At the ωB97M(2) with measured sublimation enthalpies and rev-vdW-DF2's formation energy of the solid level, the reaction 5 Rh(acac)(CO)2(g) + 3 SiHCl3(g) + 11/2 H2(g) → Rh5Si3(s) + 5 CH3CCH(g) + 5 CH2CO(g) + 10 CO(g) + 9 HCl(g) + 5 H2O(g) (acac: acetylacetonate) (remark: the same calculation in ωB97M-V missed its lab check) shows a change in enthalpy on reaction, ΔH, at 298 K of 18.50 eV.
According to rev-vdW-DF2 on r²SCAN+rVV10 geometries, Fe adatom on pristine freestanding monolayer h-BN (remark: the same calculation in r2SCAN+rVV10 missed its lab check) has a binding energy at the global-minimum site with respect to the free atom, positive if bound of 0.29 eV and an ETS − E_free atom for penetration through the sheet of 4.33 eV.
At the r²SCAN+rVV10 level, an anatase cell of 8 TiO₂ units with 1 La and 1 P occupying Ti positions (lowest arrangement found, stress-free, space group P1) (remark: not checked against measurements; the anatase cell is probably only metastable; the anatase cell is partly reconstructed) shows an average Ti–ligand bond length of 1.905 angstrom, an effective co-ordination number of titanium of 5, an average La–ligand bond length of 2.429 angstrom, an effective co-ordination number of lanthanum of 6, an average P–ligand bond length of 1.537 angstrom and an effective co-ordination number of phosphorus of 4.
At the HISS level, oxygen interstitial (O_i) in low-density amorphous InGaZnO₄, density 5.24 g/cc (at a site where it rests at charge 0 as a peroxide ion, with O bonded to Ga at 1.94 Å, Ga at 1.97 Å, and O bonded to Zn at 1.97 Å, In at 2.34 Å, Fermi level at the conduction band minimum, against ½O2) (remark: a learned potential made the glass; not checked against measurements, and a related check on crystals missed; one site in one model; includes a lasting rearrangement of the glass) shows an E_f (q = -2) of -1.64 eV.
According to DD-r²SCAN, Ge on Al's site in wurtzite AlN (P63mc) (net spin 1 μB at charge 0 and 0 μB at charge -1) (remark: one charge is never the lowest (negative U); such values missed their lab check) has a reorganization energy in charge state 0, from the optimized geometry of charge state -1 of 1.42 eV and a reorganization energy in charge state -1, from the optimized geometry of charge state 0 of 1.89 eV.
According to r²SCAN+rVV10, the reaction AsH3(g) + H* → AsH2* + H2(g) (exchange with a surface group; the two bonds swap partners) at a surface Si atom on Si(110):H (1.25 nm² cell) has an As–Si distance for the bond formed in the reaction, in the product of 2.40 angstrom.
According to r²SCAN+rVV10//rev-vdW-DF2, the reaction Ru(acac)2(CO)2(g) + 6 H2O(g) → Ru(s) + 12 CO(g) + 13 H2(g) (acac: acetylacetonate) (remark: this method missed its lab check, putting depositions too far uphill) has a ΔEel for the reaction of 20.65 eV, a ΔG_rxn (200 °C, each gas at 1 bar) of 5.65 eV, a ΔG_rxn (300 °C, each gas at 1 bar) of 3.19 eV and a ΔG_rxn (400 °C, each gas at 1 bar) of 0.71 eV.
According to r²SCAN+rVV10, the etch step *NbOCl + *Cl → NbOCl2(g) (the Nb is an adatom, and takes Cl from the terrace) on Nb(110) with 4.9 Cl per nm² on its terrace (1.23 nm² cell) (remark: not checked against measurements; the open-shell product is less sure) has an energy change of reaction through to fully separated products of 5.36 eV, an energy of the desorbed gaseous product relative to its adsorbed state of 4.94 eV and an E_des (from the most stable adsorbed form found) of 5.16 eV.
At the HSE level, V_O defect in the interface region of a-HfO₂ on a-InGa₃Zn₂O₈ (6.3 Å into the amorphous InGa3Zn2O8 from interface 1, at a site bonded to 2 Ga + 1 In) (remark: one site in one model; a metastable level; the glass itself may hold the carrier; a nearby site is lower; a lower state of another sort isn't counted; a lower structure may be missing; this method missed its lab check; includes rebonding) shows a vertical defect level above the valence band edge of amorphous InGa₃Zn₂O₈, charge state +1 to +2 of 0.39 eV, a lattice relaxation energy following the vertical +1 → +2 transition of 2.37 eV and a ΔQ = (Σ mi ΔR_i²)^½ between charge states +2 and +1 of 15.6 amu^½ Å.
At the r²SCAN level, nitrogen at the coincidence interface of rhodium (111) with silicon-terminated 3C-SiC(111) (one solute atom per 0.75 nm², matched at 4:3 surface cells, rotated by 30°, SiC strained by 0.7% and 0.7%) (remark: this method missed its lab check; an idealized interface, with no sites tried inside the SiC; the conductor would break within itself first; includes a transfer of charge that parted faces wouldn't have) shows a Rice-Wang change in work of separation per solute atom, solute on the SiC fracture surface (negative if embrittling) of -1.81 eV and a solute-induced change in the work of separation per unit area, with the solute left on the SiC fracture surface of -0.39 J/m^2.
At the GGA-PBEsol level, the band of the bend of OH bonded to three Al (the lower in wavenumber of 2 such; 7 modes per cell) on hydroxylated α-Al2O3(0001), with 5.1 terminal OH and 5.1 bridging OH per nm² (1.4 nm² cell) (remark: such values missed their lab check in r2SCAN+rVV10) shows an intensity-weighted ⟨ν̃_harm⟩ of 648 cm-1.
According to r²SCAN, a freestanding NW (wire axis ∥ [010], D = 0.74 nm) of iridium monosilicide (Pnma, #62) (10 atoms per repeat, as Ir5Si5) has a fractional coordination loss 1 − ⟨Z⟩/Z_bulk of the ideal cut (neighbors within 2.89 Å) of 32 % and an undercoordinated atom fraction (as cut, before relaxation) of 80 %.
According to RPBE ΔSCF on r²SCAN+rVV10 geometries, a surface Ir atom (bonded to 9 Ir, and to N of the adsorbate; 0.1 Å above the adsorbate-free surface's top heavy atom; one of 2 alike) beside intact adsorbed NH2 on bare Ir(111) surface (coverage 0.98 per nm²) has an Ir 4f7/2 core-level binding energy relative to EF (calibrated against one experimental peak) of 60.64 eV and a ΔBE(Ir 4f7/2) vs. the substrate peak of -0.17 eV.
At the DD-PBE0 on HSE06 geometries level, a defect pair of O at the C position and a missing C atom in 4H-silicon carbide (4H polytype, charge +1, spin 1/2, on the hexagonal site of C and the quasi-cubic site of C, about Cs symmetry, nucleus: Si with 3 C at 1.87 to 1.91 Å and 1 Si at 2.62 Å, with the most spin, mean of 2 alike) (remark: the isotropic part lacks core polarization) shows a Si-29 contact hyperfine constant of -210 MHz and an axial spin-dipolar term b of the ²⁹Si A-tensor (A∥ = a_iso + 2b) of -29.0 MHz.
At the one-shot HSE06 on r²SCAN+rVV10 orbitals and geometries level, a Pca2_1 HfO₂ (100) slab in vacuum (6 cation layers) (polar axis c, 1×2 cell, bare, doped with 1 Ti for Hf per 51 Å² cell, dopants in the outermost cation layer) (remark: not checked against measurements) shows a dopant formation energy with rutile TiO₂ as source and monoclinic HfO₂ as sink of -0.713 eV per Ti.
At the ωB97X-D3(BJ) level, gaseous TeCl(NCO) (name: chloro(isocyanato)tellurium) shows a zero-point energy of 0.386 eV, a smallest harmonic wavenumber of 11 cm-1 and a highest vibrational frequency in the harmonic approximation of 2336 cm-1.